DFT results

* Fe<sub>3</sub>NiAl<sub>4</sub> (space group P4/mmm), neutral V<sub>Fe</sub> center, in the iron-rich limit: r2SCAN meta-GGA E<sub>f</sub> 0.50 eV
* Pb<sub>3</sub>Bi<sub>2</sub>S<sub>6</sub> (space group R-3m), neutral V<sub>Bi</sub> center, in the bismuth-rich limit: r²SCAN+rVV10 E<sub>f</sub> 3.13 eV
* Sc<sub>3</sub>Ag<sub>2</sub>Zn<sub>2</sub> (space group I4mm), neutral V<sub>Zn</sub> center, in the zinc-rich limit: r2SCAN meta-GGA E<sub>f</sub> 1.20 eV
* Mg<sub>35</sub>Mn<sub>4</sub>GeO<sub>40</sub> (space group Cm), neutral V<sub>Mn</sub> center, in the manganese-rich limit: r²SCAN+U E<sub>f</sub> -0.32 eV
* BiGa(BO3)2 (space group R-3c), neutral O vacancy, O-rich: r2SCAN meta-GGA E<sub>f</sub> 5.87 eV
* Cu<sub>4</sub>TaW<sub>3</sub>O<sub>16</sub> (space group P1), neutral V<sub>O</sub> center, in the oxygen-rich limit: r2SCAN meta-GGA E<sub>f</sub> 0.61 eV
* InTi<sub>4</sub>N<sub>5</sub> (space group C2/m), neutral V<sub>In</sub> center, in the indium-rich limit: r2SCAN meta-GGA E<sub>f</sub> 0.37 eV
* K<sub>2</sub>BiS<sub>2</sub> (space group P-1), neutral V<sub>Bi</sub> center, in the bismuth-rich limit: r²SCAN+rVV10 E<sub>f</sub> 1.53 eV
* Zr15WO9N16 (space group R3), neutral N vacancy, N-rich: r2SCAN meta-GGA E<sub>f</sub> 0.33 eV
* YScIr<sub>2</sub> (space group Fm-3m), neutral V<sub>Y</sub> center, in the yttrium-rich limit: r2SCAN meta-GGA E<sub>f</sub> 3.93 eV
* MgSnS2 (space group Pnma), neutral S vacancy, S-rich: HSE06+D3 E<sub>f</sub> 3.38 eV
* CaScHfN3 (space group P3112), neutral N vacancy, N-rich: r2SCAN meta-GGA E<sub>f</sub> 3.33 eV
* Ba<sub>4</sub>SbTe<sub>2</sub>Br (space group I4/mmm), neutral V<sub>Br</sub> center, in the bromine-rich limit: r²SCAN+rVV10 E<sub>f</sub> 4.43 eV
* La<sub>4</sub>Ir<sub>2</sub>Te (space group R-3m), neutral V<sub>La</sub> center, in the lanthanum-rich limit: r²SCAN+rVV10 E<sub>f</sub> 3.14 eV
* LaCu<sub>3</sub>Ni<sub>4</sub>O<sub>12</sub> (space group Im-3), neutral V<sub>O</sub> center, in the oxygen-rich limit: r2SCAN meta-GGA E<sub>f</sub> 1.92 eV
* BaSc<sub>2</sub>Se<sub>4</sub> (space group Pnma), neutral V<sub>Se</sub> center, in the selenium-rich limit: r²SCAN+rVV10 E<sub>f</sub> 4.04 eV